DFT results

| formula | space group | case | measured | theory | remark | result |
|---|---|---|---|---|---|---|
| RhF3 | R-3c, rhombohedral | - | formation enthalpy -143.6 kcal/mol (298 K) | optB88-vdW//rev-vdW-DF2 | not checked against measurements | formation energy -1.70 eV atom⁻¹ |
| M-phase (P21/c) ZrO2 (-101) film with 8 layers of metal ions and vacuum on both sides | - | surface loading of 3 HCl for every 35 Å² of each face | - | LDA on r2SCAN+rVV10 geometries | not checked against measurements; sensitive to the arrangement of H | magnitude of the vacuum-level offset between the two faces 0.01 eV |
| the reaction AlH(CH3)2Cl* + Ti(CH3)Cl2* → Al(CH3)2Cl* + TiH(CH3)Cl2* on Al-terminated Al3Ti(110) | - | - | - | rev-vdW-DF2 | this method puts whole depositions too far uphill; an adsorbate has partly split | reaction energy with each species adsorbed separately -0.23 eV |
| a-SiO2 with OH:Si = 1:6 (Si36O75H6 cell) | - | one HCl molecule, at the bottleneck in one periodic cell, closest contact 2.29 Å between H of the gas and O of the glass, opening centred 2.42 Å from the nearest atom of the undisturbed structure | - | transition-state theory on r2SCAN+rVV10 | not checked against measurements; the glass is a bond-switching model; may hold only below about 10^5 Pa; a lower path may be missing; uncertain by an order of magnitude or more; a real film may be far more permeable | decadic logarithm of the gas permeability coefficient in mol·m⁻¹·s⁻¹·Pa⁻¹ for that cell at infinite dilution and 25 °C -20.8 |
| amorphous In-Ga-Zn oxide (In:Ga:Zn = 1:1:4) | - | O atom (bonded to 2 Ga and 2 Zn; 3.33 Å from the defect) at interstitial H (charge +1; as a hydroxyl; nearest metals Zn at 2.4 Å, Ga at 2.5 Å, Zn at 2.7 Å, Zn at 2.7 Å and Zn at 2.7 Å) | - | LAK on r2SCAN geometries | such values missed their lab check; a learned potential made the glass; includes a lasting rearrangement of the glass | ¹⁷O quadrupolar coupling constant C_Q 2.43 MHz |
| dissociation of SiCl3N(C(CH3)(NCH3))(CH3)* into Me-amd* and SiCl3* on Ni/Si-terminated NiSi(111) | - | Me-amd: N,N'-dimethylacetamidinate | - | harmonic transition-state theory on optB88-vdW//rev-vdW-DF2 | the same calculation in rev-vdW-DF2 missed its lab check on barriers; only an estimate, as no saddle converged | common logarithm of the rate constant of the back reaction in s⁻¹ per site, at 300 °C and unit coverages -5.8; log10 of the reactive sticking probability at 300 °C -1.7 |
| NiAl(110) (clean surface) | - | Ni atom (in C3NiO3; bonded to 3 C, and to 2 Ni and Al of the surface) of reacted Ni(CO)4 (split into C3NiO3 (on Al and Ni) and CO (on Ni)), adsorbate coverage of 1.08 per nm² | - | r2SCAN on r2SCAN+rVV10 geometries | other products may be lower | Bader effective charge of nickel in the ground state 0.03 e; Ni Bader charge (core-hole state, incl. hole charge) 0.23 e; change in adsorbate Bader electron population from the ground state to the core-hole state (overestimates electron transfer) 0.76 |
| In-Ga-Zn oxide (amorphous, 1:1:2 metal atomic ratio) | - | Ga atom (neighbours O at 1.83, 1.85 and 1.86 Å; H at 1.63 Å; nearest metal Ga at 3.02 Å; 1.63 Å from the defect) at an O vacancy holding two H (charge +1; as two H on metals; the missing O was bonded to 1 Ga and 2 Zn; nearest metals Ga at 1.9 Å, Zn at 2.0 Å, Zn at 2.2 Å, Zn at 3.2 Å and Ga at 3.3 Å) | - | HSE06 on r2SCAN geometries | a learned potential made the glass; the structure isn't a minimum in HSE06; this form is never the stable one in HSE06 | atomic s spin population ρ_s in the PAW sphere 0.002 electrons; on-site p spin magnetisation within the PAW radius 0.006 electrons; l = 2 spin population in the atom's PAW augmentation sphere 0.002 electrons |
| TaN | P-6m2, hexagonal | randomly distributed H_N substitutional defects, concentration 12% on the nitrogen sublattice, 5.9 per 100 sites overall, frozen ions, orientationally averaged | - | r2SCAN + Kubo-Greenwood on PBEsol geometries | not checked against measurements; over 15% unsure, as the sampled cells differ; unreliable and perhaps mostly an artifact, as the method gives even the perfect crystal a sizable resistivity; the host has few or slow carriers, so it may be off severalfold | residual electrical resistivity 715 uOhm cm; specific residual resistivity of the defects ρ_0/c 120 μΩ cm per % of sites |
| non-crystalline Ga2O3 | - | O atom (bonded to 3 Ga; to 4 Ga without the defect; 3.78 Å from the defect) at an O vacancy holding two H (charge 0; as two H on metals; the missing O was bonded to 3 Ga; nearest metals Ga at 1.8 Å, Ga at 1.8 Å, Ga at 2.5 Å, Ga at 3.1 Å and Ga at 3.5 Å) | - | LAK on r2SCAN geometries | such values missed their lab check; a learned potential made the glass; the sign means little, as η is near 1 | ¹⁷O quadrupolar coupling constant C_Q -2.83 MHz |
| amorphous Ga-Zn-O with Ga:Zn = 5:1 | - | O atom (bonded to 3 Ga; to 2 Ga and 1 Zn without the defect; 2.62 Å from the defect) at interstitial H (charge -1; as a hydroxyl; nearest metals Ga at 2.5 Å, Ga at 2.6 Å, Ga at 2.6 Å, Ga at 2.7 Å and Ga at 2.8 Å) | - | HSE06 on r2SCAN geometries | such values missed their lab check; a learned potential made the glass; metals trap two of the electrons, and in HSE06 such forms are almost never as stable as charge +1 | ¹⁷O quadrupolar coupling constant C_Q 4.47 MHz |
| aqueous Sn(OH)3-OSn(OH)3 + H2O2 reaction (Sn–O cleaved, etchant O–O bond preserved, SnO2 cluster model) | - | extra explicit waters: 3, etchant: 1 M, path: new group binds to the metal first | - | ωB97M-V/SMD//B3LYP-D4 | this method missed its lab check; the metal has fewer neighbors than in many solids, so may react far more easily than its film; the metal may hold too few waters; ωB97M-V's barriers on metals are below measured ones; forms with a further bridge, which can be much lower, were left out | Gibbs free energy barrier at 25 °C (largest rise from the reactants or any preceding minimum) 49.2 kJ mol⁻¹; log10 of the per-bond transition state theory rate in s⁻¹ at 25 °C in 1 M etchant 4.2 |
| reaction Co(CH3NC(CH3)NCH2)(Me-amd)* → Co(Me-amd)* + CH3NC(CH3)NCH2* on Al/Co-terminated CoAl(110) | - | Me-amd: N,N'-dimethylacetamidinate | - | harmonic transition-state theory on RPBE//rev-vdW-DF2 | only an estimate, as no saddle converged | log₁₀ of the forward rate constant k_f (s⁻¹) at 200 °C 5.3; log₁₀ of the forward rate constant k_f (s⁻¹) at 300 °C 6.4; log₁₀ of the forward rate constant k_f (s⁻¹) at 400 °C 7.1; common logarithm of the rate constant of the back reaction in s⁻¹ per site, at 300 °C and unit coverages 7.7 |
| gas-phase oxidative addition Ru(acac)2(CO) + SiH4 → RuH(SiH3)(acac)2(CO) | - | acac: acetylacetonate | - | ωB97X-D3(BJ) | a species has a lower, rearranged form | Si–H distance in the product (broken bond) 3.59 Å; Mayer bond order of the broken Si-H bond in the product 0.00; Ru–Si internuclear separation for the product's new bond 2.41 Å; MBO(Ru–Si) for the new bond in the product 0.79; Ru–H internuclear separation for the product's new bond 1.60 Å; MBO(Ru–H) for the new bond in the product 0.69 |
| undercoordinated Si atom with three O neighbours near the interface of 4H-SiC/SiO2 on the polar faces of the 4H-SiC | - | 4.6 Å into the amorphous SiO2 from interface 1, the Si face, (0001), of 4H-SiC against SiO2, total charge 0, reaction: Si• + HF → Si-F + H | - | HISS | one path at one site in one model; the released atom ends up bonded, not free; an end point may not be fully relaxed; more than one step, with one saddle converged; the reactants have a lower arrangement; not checked against measurements | activation energy of the forward reaction 1.02 eV |
| orthorhombic Pca2₁ HfO2 | - | (001)-oriented film, ε = -1% (biaxial), monodomain, x1 along the long cell axis, x3 along P referenced to fluorite | - | DFT-LDA | not checked against measurements | effective thin-film piezoelectric coefficient d33,f (substrate-clamped, along the surface normal) -2.84 pm/V |
| CH3/anatase TiO2(101) adsorption system with a bare substrate | - | molecularly adsorbed at 0.86 per nm² | - | r2SCAN+rVV10 | a self-trapped state could be lower; the gap nearly closes, so it's sensitive to the cell and method | q_ads (Bader, net) 0.62 e; adsorption-induced change in vacuum level, ΔE_vac -0.75 eV; unsigned net spin moment of the adsorbate by Hirshfeld population analysis 0.00 μB |
| Hg | Im-3m, cubic | at the r2SCAN equilibrium geometry | - | r2SCAN+SOC + Boltzmann transport with a constant relaxation time | the same calculation in r2SCAN missed its lab check on Hall coefficients for a constant mean free path; the lattice has imaginary phonons at 295 K in one or more functionals | low-field Hall coefficient R_0 at T = 295 K -5.94 ×10⁻¹⁰ m³/C |
| gas-phase dissociative electron attachment e⁻ + SbH2(OEt) → SbH(OEt)⁻ + H | - | - | - | ωB97M-V//ωB97X-D3(BJ) | not checked against measurements | thermochemical threshold at 0 K 1.48 eV |
| wurtzite AlN co-doped with Zn (8.33% of cation sites) and Ge (8.33% of cation sites) | - | zero stress, one Al40Zn4Ge4N48 special quasirandom structure (SQS), single-domain | - | DFT-LDA | not checked against measurements | 33 component of the piezoelectric stress tensor e 1.51 C/m2; 31 component of the piezoelectric stress tensor e -0.63 C/m2; 15 component of the piezoelectric stress tensor e -0.37 C/m2; piezoelectric stress constant e31,f of a clamped thin film -1.08 C/m2 |
| the gas-phase dissociation SnBr2I → SnBr2 + I | - | - | - | ωB97M-V//ωB97X-D3(BJ) | not checked against measurements | bond cleavage energy at 0 K 0.79 eV |
| atomic hydrogen adsorbed on the Si-terminated (112) surface of tetragonal MoSi2 with 9.7 preadsorbed silicon atoms per nm² | - | simulation cell of 1.24 nm² in the surface plane | - | RPBE//rev-vdW-DF2 | the same calculation in rev-vdW-DF2 missed its lab check on clean surfaces; the surface itself rearranges; the layer has a lower arrangement that the search missed | formation energy with H2(g) as the reference state -0.41 eV; weakening of adsorption relative to the clean surface (positive if weaker) 0.06 eV |
| antipolar orthorhombic (Pbca) HfO2 with Al on 3.12% of the cation sites and F on 1.56% of the anion sites | - | stress-free, one quasi-random Hf31AlO63F cell | - | r2SCAN+rVV10 | not checked against measurements | calculated energy gap (counting any defect levels) 4.81 eV |
| bare Ru(0001) | - | reaction Ru(chd)(CO)3 → Ru(chd)(CO)2* + CO* (Ru(chd)(CO)3 = tricarbonyl(1,3-cyclohexadiene)ruthenium) at a full inhibitor layer of (dimethylamino)trimethylsilane (bound by SiMe3(NMe2) → SiC5H14N* + ½ H2; 1.9 per nm²), 1.57 nm² cell, gas at 10 Pa | - | transition-state theory on optB88-vdW//r2SCAN+rVV10 | not checked against measurements; from a constrained structure, not a true saddle; the inhibitors move aside, over an unknown barrier; the rate leaves out the wait in a deeper state, so may be far too fast; the top may be a constrained point on the way into the layer; with estimated vibrations | log10 of net reaction events per site per second at 150 °C, disregarding competing reactions 3.4; log10 of net reaction events per site per second at 250 °C, disregarding competing reactions 2.4; log10 of net reaction events per site per second at 350 °C, disregarding competing reactions 1.7 |